Calculated properties

P-6m2 NbN(10-10) on R-3m Bi2Se3(0001) was studied in r2SCAN+rVV10 with HSE06 band edges (remark: this method failed a lab check: a barrier's change between two metals on one substrate), where its Schottky barrier Φp equals 0.223 eV.